| Compound | Space group | System | Method | Remark | Result |
|---|---|---|---|---|---|
| C | Fd$\bar{3}$m, cubic | magnesium-vacancy complex (MgC–VC), charge -3, spin 1/2, about Ci symmetry, nucleus: C with 4 C at 1.53 to 1.55 Å, 2.42 Å from the atom with the most spin, mean of 2 alike | HSE06 | - | isotropic ¹³C hyperfine coupling a 10.4 MHz; axial ¹³C hyperfine coupling b (A∥ = a + 2b) 1.90 MHz; net spin on the atom (in its Voronoi cell) 0.013 electrons; net s spin on the atom (in its PAW sphere) 0.002 electrons; net p spin on the atom (in its PAW sphere) 0.009 electrons |
| amorphous multicomponent oxide with In, Ga and Zn cations in a mole ratio of 2:1:3 | - | In atom (bonded to 6 O; 3.25 Å from the defect) at interstitial H (charge -1; as H on metal; nearest metals Zn at 1.7 Å, Zn at 1.7 Å, Zn at 2.5 Å, Zn at 2.7 Å and In at 3.0 Å) | r2SCAN | such values missed their lab check, which had only other elements; a learned potential made the glass; usually not the lowest form at this charge; includes a lasting rearrangement of the glass | quadrupole coupling C_Q of ¹¹⁵In 106 MHz; field-gradient asymmetry η 0.69 |
| all-amorphous HfO$_2$-on-Al$_2$O$_3$ stack | - | O atom (bonded to 4 Hf at 2.11 to 2.53 Å; 4.5 Å from the defect's centre; 3.4 Å into the amorphous HfO2 from the other interface) at an O vacancy (charge +2; 4.1 Å into the amorphous HfO2 from the interface) in a stack | r2SCAN ΔSCF on HSE06 geometries | atoms' shifts narrowly missed their lab check; one small model of the interface | core-level O 1s binding-energy shift (relative to the same atom without the defect) 0.33 eV |
| a single Ag adatom at a B step (with a triangular microfacet) of Au(111) | - | - | transition-state theory on PBEsol with r2SCAN+rVV10's prefactor | the same calculation in r2SCAN+rVV10 missed its lab check on barriers; the prefactor is assumed, and may be tenfold off | rate per path of descending the step by exchange (25 °C) 250000 s⁻¹; rate per path of descending the step by exchange (100 °C) 5.6e+06 s⁻¹; rate per path of descending the step by exchange (250 °C) 1.9e+08 s⁻¹; rate per path of descending the step by exchange (400 °C) 1.4e+09 s⁻¹ |
| ordered Hf$_{0.5}$Zr$_{0.5}$O$_2$ | Pc, monoclinic | aluminum-on-hafnium substitution complexed with a tantalum-on-hafnium substitution (AlHf–TaHf), polar orthorhombic phase, Hf and Zr in alternate (001) planes, charge 0, atom: O with 1 Al at 2.04 Å, 2 Zr at 2.16 to 2.40 Å and 1 Ta at 2.23 Å, 2.0 Å from the defect | r2SCAN | - | Bader charge of O (ground state) -1.39 e; change in the Bader charge of O (from the perfect crystal) -0.05 e |
| the reaction HfCp2N* → HfCpN* + (Cp)* on Hf/N-terminated HfN(100) | - | - | harmonic transition-state theory on r2SCAN+rVV10//rev-vdW-DF2 | the same calculation in rev-vdW-DF2 missed its lab check on barriers; an adsorbate's ring lies on the surface, and has nearly left its metal | log10 of the forward rate constant in s⁻¹ (200 °C) 9.3; log10 of the forward rate constant in s⁻¹ (300 °C) 10.0; log10 of the forward rate constant in s⁻¹ (400 °C) 10.5 |
| SiH$_3$SiHSiH$_3$* on Ni/Si-terminated NiSi(111) bearing 0.6 pre-adsorbed 1,4-diisopropyl-1,4-diazabutadiene (iPr-dad) molecules per nm² | - | 1.54 nm² cell, iPr-dad: 1,4-diisopropyl-1,4-diazabutadiene | RPBE//rev-vdW-DF2 | the same calculation in rev-vdW-DF2 missed its lab check on clean surfaces; the clean surface's cell may differ in width | change in adsorption energy from the clean surface (positive if weaker) 0.05 eV |
| Si2H6 adsorbed on bare GaN(10-10) | - | coverage 1.01 per nm², reacted: split into Si2H4 (on N) and 2 × H (on Ga), 2 Si-H bonds opened | ωB97M-V//r2SCAN+rVV10 | not checked against measurements; other products may be lower | reactive adsorption energy from the gas (negative if exothermic) -4.60 eV |
| Os | P6$_3$/mmc, hexagonal | tantalum diffusion via vacancies, on Os's site, paired with a vacancy of Os | r2SCAN | - | Bader charge of Ta (in the lowest state) 1.54 e; magnetic moment of Ta (in the lowest state) 0 μB; relaxation volume (in the lowest state) -0.8 Å³; shortest Ta-Os distance (in the lowest state) 2.67 Å |
| Al-As bond breaking by OH⁻(aq) in AlAs modeled as an Al(OH)$_2$(H$_2$O)-AsH$_2$ cluster | - | 3 further explicit waters, etchant at 1 mol/L, hydrolysis | ωB97M-V/C-PCM//B3LYP-D4 | this method missed its lab check; includes the metal's uptake of water; the metal may hold too few waters | Gibbs energy of the reactant complex relative to the separated reactants (25 °C) -84.3 kJ/mol; Gibbs energy of the first transition state relative to the separated reactants (Al-As breaks, 25 °C) -63.4 kJ/mol; Gibbs energy of the intermediate relative to the separated reactants (with the bond broken and no new group other than water on the metal, 25 °C) -81.2 kJ/mol; Gibbs energy of the product complex relative to the separated reactants (25 °C) -139.6 kJ/mol |
| gaseous Si(OH)(OtBu) | - | name: (tert-butoxo)(hydroxo)silicon | G0W0@ωB97X-D3(BJ)//ωB97X-D3(BJ) | - | binding energy of occupied level 7 (counted from the highest, with levels of like energy grouped) 14.2 eV; binding energy of occupied level 8 (counted from the highest, with levels of like energy grouped) 14.3 eV; binding energy of occupied level 9 (counted from the highest, with levels of like energy grouped) 14.4 eV; binding energy of occupied level 10 (counted from the highest, with levels of like energy grouped) 15.6 eV; binding energy of occupied level 11 (counted from the highest, with levels of like energy grouped) 16.5 eV; binding energy of occupied level 12 (counted from the highest, with levels of like energy grouped) 18.0 eV |
| SiO$_2$(101) (α-cristobalite, 4.9 single silanols/nm²) | - | reaction Mg-O-H* + TiCl4 → Mg-O-TiCl3* + HCl (next cycle's ligand exchange; following O-H* + MgCp2 → O-Mg(C5H5)* + CpH and then O-Mg(C5H5)* + H2O → O-Mg(OH)* + CpH; the grafted Mg is bonded to two O and one OH of the surface), 1.63 nm² cell | HSE06-D3(BJ)//r2SCAN+rVV10 | the reference surface relaxed to a lower form; the starting fragment isn't quite the equation's | calculated gap of the thin slab with its surface states (before the step) 6.61 eV; highest occupied level of the slab (before the step, relative to vacuum) -7.90 eV; lowest unoccupied level of the slab (before the step, relative to vacuum) -1.28 eV; calculated gap of the thin slab with its surface states (at the transition state) 3.73 eV; calculated gap of the thin slab with its surface states (after the step, with any gaseous product gone) 5.47 eV; highest occupied level of the slab (after the step, with any gaseous product gone, relative to vacuum) -8.70 eV |
| thermal ALD of Ir on Ir(211) using sequential pulses of Ir(acac)3, O$_2$ and H$_2$ | - | doses: 10 Pa for 2 s then 100 Pa for 10 s then 100 Pa for 10 s, with 5 s purges, acac: acetylacetonate | a mean-field microkinetic model on RPBE//rev-vdW-DF2 (worse than guessing on published processes) | this model missed its lab check; every site acts as a step edge in the model; the model has no sink for the precursor's carbon, so any that stays limits growth; etching; that may be false, as this functional puts deposition too far uphill; etching may be this functional's error | net Ir growth per cycle (100 °C) -0.83 atoms/nm²; net Ir growth per cycle (200 °C) -7.9 atoms/nm²; net Ir growth per cycle (300 °C) -4600 atoms/nm²; net Ir growth per cycle (400 °C) -23000 atoms/nm² |
| reaction 3 Al(CH3CH(CH2)CH3)3(g) + 2 Ni(PF3)4(g) → Ni2Al3(s) + 9/2 CH3CH(CH3)CH3(g) + 9/2 CH3C(CH2)CH3(g) + 8 PF3(g) | - | - | ωB97M-V with measured sublimation enthalpies and rev-vdW-DF2's formation energy of the solid | this method missed its lab check | reaction enthalpy at 298 K -0.54 eV |
| amorphous ternary oxide containing indium and zinc in a mole ratio of 1 to 3 | - | O atom (bonded to 1 In and 3 Zn; to 4 Zn without the defect; 2.59 Å from the defect) at two interstitial H from a split H2 (charge 0; as one H on metal and a hydroxyl; the metals nearest to either H are Zn at 1.6 Å, Zn at 1.7 Å, Zn at 2.5 Å, Zn at 2.5 Å and In at 2.7 Å) | r2SCAN | not checked against measurements; a learned potential made the glass; includes a lasting rearrangement of the glass; with the core hole its sign may differ | initial-state O 1s binding-energy shift (relative to its element's mean in the defect-free film) 0.43 eV; initial-state O 1s binding-energy shift (relative to the same atom without the defect) -0.22 eV |
| initially bare hexagonal La$_2$O$_3$(0001) after adsorption of 5.8 HBr per nm² | - | removal of one surface atom as H2O(g), 1.20 nm² cell | rev-vdW-DF2//r2SCAN+rVV10 | not checked against measurements; a rebuilt layer, which a real surface needn't reach; an upper bound | removal energy (at the easiest site found, with any ligands taken from the surface) 0.93 eV |